Br$_8$RbTl$_2$U (space group P2/m) was studied in r2SCAN+rVV10, where its net spin moment equals 0.0 μB/atom.
Na5UO5 (space group C2/m) was studied in r2SCAN+U, where its minimum uranium–oxygen bond distance d$_{min}$ equals 2.12 Å and its minimum sodium–oxygen bond distance d$_{min}$ equals 2.25 Å.